Calculated properties

Compound	Case	Functional	Remark	Result
anatase cell of 12 TiO$_{2}$ units with 4 Mg and 8 Sb occupying Ti positions	lowest-energy configuration found, zero stress, space group Cm, ideal anatase axes with a ≤ b	PBEsol	the same calculation in r2SCAN+rVV10 missed its lab check; the gap is narrow, which makes responses unsure	soft-mode dielectric strength normalised to the sum over all polar phonons (E ∥ a) 0.26; proportion of the ionic dielectric response along b arising from the soft phonon 0.29; proportion of the ionic dielectric response along c arising from the soft phonon 0.30
anatase cell of 16 TiO$_{2}$ units with 1 Ca and 2 Ta occupying Ti positions	most stable arrangement identified, P1 cell fully relaxed at 0 GPa, ideal anatase axis convention with a ≤ b	r2SCAN+rVV10	this method missed its lab check; the cell is polar, so this may be a frozen ferroelectric's response	soft-mode dielectric strength normalised to the sum over all polar phonons (E ∥ a) 0.20